Compound & System & Theory & Remark & Initial-state part of the Pt 4f7/2 shift (relative to Pt bonded to 8 C in gaseous Pt(MeCp)Me3) [eV] \\
\hline
bare Si(100), with buckled dimers (p(2×2)) & Pt atom (bonded to 4 C, and to Si of the surface) of intact adsorbed Pt(MeCp)Me3, coverage 0.85 per nm² & r²SCAN ΔSCF on r²SCAN+rVV10 geometries & not checked against measurements; partly dissociated, with a bond stretched by over 18%; at best metastable, as a reacted form is lower; less sure for a transition metal in a compound & 1.31 \\